First-principles data

4H-silicon carbide, oxygen–carbon defect pair (O_C–C_Si), 4H polytype, charge +1, spin 1/2, on the hexagonal site of C and the quasi-cubic site of Si, about Cs symmetry, nucleus: Si with 4 C at 1.88 to 1.93 Å, 3.04 Å from the atom with the most spin, mean of 2 alike / r²SCAN on HSE06 geometries (remark: the isotropic part lacks core polarization) / isotropic HFCC of ²⁹Si -25.9 MHz / anisotropic part b of the silicon-29 hyperfine interaction (where A∥ = a + 2b) -2.15 MHz